{"compound": "BaMg6Al3", "space_group": "P21/c", "method": "r2SCAN meta-GGA", "Ba 5p PDOS per atom integrated over occupied states": 6.0, "Ba 5p-band center vs. EF (occupied states) [eV]": -13.70, "Al 3p PDOS per atom integrated over occupied states": 3.3, "Al 3p-band center vs. EF (occupied states) [eV]": -2.52}
{"compound": "intermetallic Pt6ZnIn", "space_group": "P4/mmm", "method": "r2SCAN meta-GGA", "In 5p PDOS per atom integrated over occupied states": 2.1, "In 5p-band center vs. EF (occupied states) [eV]": -4.73}
{"compound": "intermetallic Mn2Pd3Ga", "space_group": "Cmmm", "method": "r2SCAN meta-GGA", "Ga 4p PDOS per atom integrated over occupied states": 2.4, "Ga 4p-band center vs. EF (occupied states) [eV]": -3.98}
{"compound": "Rb2SrBe2H8", "space_group": "R-3m", "method": "r2SCAN+rVV10", "Rb 4p PDOS per atom integrated over occupied states": 6.0, "Rb 4p-band center vs. VBM (occupied states) [eV]": -9.60, "H 1s PDOS per atom integrated over occupied states": 1.2, "H 1s-band center vs. VBM (occupied states) [eV]": -1.38}
{"compound": "CsF4 (cesium fluoride)", "space_group": "P21/c", "method": "r2SCAN meta-GGA", "Cs 5p PDOS per atom integrated over occupied states": 6.0, "Cs 5p-band center vs. VBM (occupied states) [eV]": -4.09, "F 2p PDOS per atom integrated over occupied states": 5.2, "F 2p-band center vs. VBM (occupied states) [eV]": -1.98}
{"compound": "LaRh2SnSb", "space_group": "P4/nmm", "method": "r2SCAN meta-GGA", "Sn 5s PDOS per atom integrated over occupied states": 1.3, "Sn 5s-band center vs. EF (occupied states) [eV]": -7.88, "Sn 5p PDOS per atom integrated over occupied states": 2.6, "Sn 5p-band center vs. EF (occupied states) [eV]": -3.13, "Sb 5s PDOS per atom integrated over occupied states": 1.5, "Sb 5s-band center vs. EF (occupied states) [eV]": -10.22}
{"compound": "Tl3Sc3US8", "space_group": "R-3m", "method": "r2SCAN+rVV10", "Tl 6s PDOS per atom integrated over occupied states": 1.9, "Tl 6s-band center vs. VBM (occupied states) [eV]": -4.95, "Tl 6p PDOS per atom integrated over occupied states": 0.9, "Sc 3d PDOS per atom integrated over occupied states": 1.6, "U 6d PDOS per atom integrated over occupied states": 2.4, "U 5f PDOS per atom integrated over occupied states": 2.9}
{"compound": "intermetallic TaNbRhCu", "space_group": "Pmmm", "method": "r2SCAN meta-GGA", "Ta 5d PDOS per atom integrated over occupied states": 4.0, "Ta 5d-band center vs. EF (occupied states) [eV]": -2.48, "Nb 4d PDOS per atom integrated over occupied states": 4.4, "Nb 4d-band center vs. EF (occupied states) [eV]": -2.42, "Rh 4d PDOS per atom integrated over occupied states": 8.2, "Rh 4d-band center vs. EF (occupied states) [eV]": -3.16}
{"compound": "SrPbIn2I6 (strontium lead indium iodide)", "space_group": "R3", "method": "r2SCAN+rVV10", "Pb 6s PDOS per atom integrated over occupied states": 2.0, "Pb 6s-band center vs. VBM (occupied states) [eV]": -7.53, "Pb 6p PDOS per atom integrated over occupied states": 1.5, "In 5s PDOS per atom integrated over occupied states": 2.0, "In 5s-band center vs. VBM (occupied states) [eV]": -2.68, "In 5p PDOS per atom integrated over occupied states": 1.0}
{"compound": "RbPt2Se3", "space_group": "R-3m", "method": "r2SCAN+rVV10", "Rb 4p PDOS per atom integrated over occupied states": 6.0, "Rb 4p-band center vs. VBM (occupied states) [eV]": -10.99, "Pt 5d PDOS per atom integrated over occupied states": 8.7, "Pt 5d-band center vs. VBM (occupied states) [eV]": -2.60, "Se 4p PDOS per atom integrated over occupied states": 4.5, "Se 4p-band center vs. VBM (occupied states) [eV]": -3.07}
{"compound": "Au2 Cl2 O1 Rb6", "space_group": "C2/m", "method": "r2SCAN+rVV10", "Cl 3p PDOS per atom integrated over occupied states": 5.8, "Cl 3p-band center vs. VBM (occupied states) [eV]": -3.44}
{"compound": "As1 In1 N2 Zr4", "space_group": "P-6m2", "method": "r2SCAN meta-GGA", "Zr 4d PDOS per atom integrated over occupied states": 2.8, "Zr 4d-band center vs. EF (occupied states) [eV]": -3.07, "In 5s PDOS per atom integrated over occupied states": 1.2, "In 5s-band center vs. EF (occupied states) [eV]": -5.72, "In 5p PDOS per atom integrated over occupied states": 2.2, "In 5p-band center vs. EF (occupied states) [eV]": -2.67}
{"compound": "intermetallic MgRh3", "space_group": "Imm2", "method": "r2SCAN meta-GGA", "Rh 4d PDOS per atom integrated over occupied states": 8.4, "Rh 4d-band center vs. EF (occupied states) [eV]": -2.77}
{"compound": "C32H30CoN2O10", "space_group": "P-1", "method": "r2SCAN+rVV10", "C 2p PDOS per atom integrated over occupied states": 2.6, "C 2p-band center vs. VBM (occupied states) [eV]": -5.85, "O 2p PDOS per atom integrated over occupied states": 4.7, "O 2p-band center vs. VBM (occupied states) [eV]": -4.89}
{"compound": "intermetallic NbRh2", "space_group": "Pnma", "method": "r2SCAN meta-GGA", "Nb 4d PDOS per atom integrated over occupied states": 4.0, "Nb 4d-band center vs. EF (occupied states) [eV]": -3.16, "Rh 4d PDOS per atom integrated over occupied states": 8.2, "Rh 4d-band center vs. EF (occupied states) [eV]": -3.05}
{"compound": "TlPt2Se3", "space_group": "P-3m1", "method": "r2SCAN meta-GGA", "Tl 6s PDOS per atom integrated over occupied states": 1.9, "Tl 6s-band center vs. VBM (occupied states) [eV]": -5.12, "Tl 6p PDOS per atom integrated over occupied states": 1.1, "Pt 5d PDOS per atom integrated over occupied states": 8.7, "Pt 5d-band center vs. VBM (occupied states) [eV]": -3.30, "Se 4p PDOS per atom integrated over occupied states": 4.3}
{"compound": "Br1 Hg2 P3", "space_group": "Pbcn", "method": "r2SCAN meta-GGA", "Hg 5d PDOS per atom integrated over occupied states": 9.9, "Hg 5d-band center vs. VBM (occupied states) [eV]": -6.76, "P 3p PDOS per atom integrated over occupied states": 3.6, "Br 4p PDOS per atom integrated over occupied states": 5.7, "Br 4p-band center vs. VBM (occupied states) [eV]": -1.93}
{"compound": "La4Pd12Si (lanthanum palladium silicide)", "space_group": "Im-3m", "method": "r2SCAN meta-GGA", "La 5d PDOS per atom integrated over occupied states": 2.0, "La 5d-band center vs. EF (occupied states) [eV]": -3.42, "La 4f PDOS per atom integrated over occupied states": 0.2, "La 4f-band center vs. EF (occupied states) [eV]": -2.98, "Pd 4d PDOS per atom integrated over occupied states": 9.3, "Pd 4d-band center vs. EF (occupied states) [eV]": -3.38}
{"compound": "As1 Sb2 Te6 Tl3", "space_group": "C2/m", "method": "r2SCAN+rVV10", "Sb 5p PDOS per atom integrated over occupied states": 2.7, "Sb 5p-band center vs. VBM (occupied states) [eV]": -3.96, "As 4s PDOS per atom integrated over occupied states": 2.0, "As 4s-band center vs. VBM (occupied states) [eV]": -10.81, "As 4p PDOS per atom integrated over occupied states": 2.9, "As 4p-band center vs. VBM (occupied states) [eV]": -4.14}
{"compound": "CsCdMnCl5 (cesium cadmium manganese chloride)", "space_group": "C2/c", "method": "r2SCAN+U+rVV10", "Cl 3p PDOS per atom integrated over occupied states": 5.7, "Cl 3p-band center vs. VBM (occupied states) [eV]": -1.66}
{"compound": "O6 S1 Zr1", "space_group": "Pnma", "method": "r2SCAN meta-GGA", "Zr 4d PDOS per atom integrated over occupied states": 1.7, "Zr 4d-band center vs. VBM (occupied states) [eV]": -5.41, "S 3p PDOS per atom integrated over occupied states": 1.2, "S 3p-band center vs. VBM (occupied states) [eV]": -7.95, "O 2p PDOS per atom integrated over occupied states": 4.7, "O 2p-band center vs. VBM (occupied states) [eV]": -4.39}
{"compound": "C3 Nb2 Sb3 Ti4", "space_group": "C2/c", "method": "r2SCAN meta-GGA", "Sb 5s PDOS per atom integrated over occupied states": 1.6, "Sb 5s-band center vs. EF (occupied states) [eV]": -10.02, "Sb 5p PDOS per atom integrated over occupied states": 3.5, "Sb 5p-band center vs. EF (occupied states) [eV]": -3.71}
{"compound": "intermetallic Sc11Fe4In9", "space_group": "Cmmm", "method": "r2SCAN meta-GGA", "Sc 3d PDOS per atom integrated over occupied states": 1.9, "Sc 3d-band center vs. EF (occupied states) [eV]": -1.54, "Fe 3d PDOS per atom integrated over occupied states": 6.9, "Fe 3d-band center vs. EF (occupied states) [eV]": -1.83, "In 5s PDOS per atom integrated over occupied states": 1.2, "In 5s-band center vs. EF (occupied states) [eV]": -5.96}
{"compound": "La(BF4)3", "space_group": "P63/m", "method": "r2SCAN meta-GGA", "F 2p PDOS per atom integrated over occupied states": 5.5, "F 2p-band center vs. VBM (occupied states) [eV]": -2.12}